Calculated properties

Task: estimate the DFT-HSE06 result for OsGe2 [C2/m].
Answer: calculated smallest direct band-gap energy E_g,dir 0.87 eV

Q: What does evGW0 give for KGaSnSe4 [I222] (on the r2SCAN+rVV10 structure)?
A: The calculated bandgap is 3.47 eV.
Experiment gives KGaSnSe4 (γ, cubic, Pa-3) a band gap of 2.1 eV.